Simulation summary

According to PET-OMAD-S (machine-learned potential), ordered In0.5Al0.5Sb (space group R3m) (+0.8% uniaxial strain along [11-20]) has a minimum optical phonon frequency ω_min at the Γ point (imaginary modes negative) of 31.95 cm^-1. According to PET-OMAD-S+D3(BJ) (machine-learned potential), As2SnSe5 (space group P1) has a formation energy from the elements of -0.05 eV/atom. According to HSE06, GaAlPdBa (space group R3m) has a formation energy from the elements of -0.63 eV/atom. At the PET-OMat-S (machine-learned potential) level, La2Co5NiCu4 (space group Cmmm) shows a formation energy from the elements of -0.08 eV/atom. At the SevenNet-0 (machine-learned potential) level, V2ZrB2 (space group I4/mmm) shows a bulk elastic modulus of 235 GPa. At the evGW@r²SCAN level, ordered Mg0.75Hg0.25S (space group P-43m) (at 2 GPa) shows a calculated min. direct gap of 3.966 eV. At the rVV10 level, NSe (space group C2/c) (at 2 GPa) (remark: without LO-TO splitting) shows a highest optical phonon frequency at Γ of 744 cm^-1. According to BEEF-vdW, Mg4ZnAl (space group I422) has an average volume per atom of 20.8 Å³/atom. At the PBEsol level, β′-Cu4Ti shows an average DOS within approximately ±0.2 eV of the Fermi level of 0.511 states/eV per atom, a G_VRH of 57.49 GPa, a Young's modulus (Voigt–Reuss–Hill average) of 154.4 GPa, an elastic modulus C11 of 215.5 GPa, an elastic modulus C12 of 120.5 GPa and an elastic modulus C13 of 151.6 GPa. At the r2SCAN level, Ru10TiTa (space group Imm2) shows a formation energy from the elements of -0.11 eV/atom. According to rVV10, PtZrSe2Te2 (space group Pm) has an average DOS within approximately ±0.4 eV of the Fermi level of 0.240 states/eV per atom. At the HSE06 level, ZnPbMg2Se4 (space group I-42m) shows a calculated min. direct gap of 2.888 eV. According to HSE12s, CoSi (space group R-3m) has an average volume per atom of 11.8 Å³/atom. According to HSE06, ordered In0.25Ga0.5Al0.25As (space group Amm2) (-1% uniaxial strain along [100]) (remark: without LO-TO splitting) has a highest optical phonon frequency at Γ of 358 cm^-1. According to MS2, ordered In0.75Ga0.25Sb0.5As0.5 (space group P3m1) has a formation energy from the elements of -0.12 eV/atom. According to PBEsol, TiAgBr6 (space group P-1) has a G_VRH of 5.49 GPa, a Young's modulus (Voigt–Reuss–Hill average) of 14.36 GPa, a ν_H of 0.308, an isotropic aggregate V_P of 2.121 km s⁻¹, a transverse sound velocity v_t of the polycrystalline aggregate of 1.118 km s⁻¹ and a Debye temperature from elastic wave velocities of 119.8 K. According to PBEsol, Hf2BiNaO6 (space group R3) (+1% uniaxial strain along [11-20]) has a static relative permittivity of 31.5. At the MACE-MPA-0 (machine-learned potential) level, K3TeO4Cl (space group P-43m) shows a formation energy from the elements of -1.67 eV/atom. According to LDA, BiInSe3 (space group R3m) (at 3 GPa) (remark: without LO-TO splitting) has a highest optical phonon frequency at Γ of 195 cm^-1. According to MACE-MPA-0 (machine-learned potential), SnCr2MnO6 (space group R3) has an average volume per atom of 11.3 Å³/atom. According to r2SCAN, Al2GaBSb4 (space group Pmm2) (remark: doubtful: the gap is so narrow that the bands may be inverted) has a conduction-band effective mass of 0.17 m_0. According to HISS+SOC, Au2RbPS4 (space group I222) (on the lattice of RbAu2PSe4) (remark: without LO-TO splitting) has a highest optical phonon frequency at Γ of 543 cm^-1. At the r2SCAN level, CdPd7 (space group Fm-3m) shows an average volume per atom of 15.4 Å³/atom. According to SevenNet-l3i5 (machine-learned potential), GaCo3Mg2 (space group R-3m) (-1% biaxial strain in the (0001) plane) (remark: without LO-TO splitting) has a highest optical phonon frequency at Γ of 321 cm^-1.